Calculated properties

Task: estimate the r2SCAN-L result for Y3Sb2Te (P-3m1, no. 164) (remark: doubtful: it includes the strain energy of another functional's geometry).
Answer: ΔEf -1.41 eV per atom

Task: estimate the HISS+SOC result for Cd4ZnS4Se (Imm2).
Answer: theoretical smallest valence-to-conduction band gap at the same k-point 2.344 eV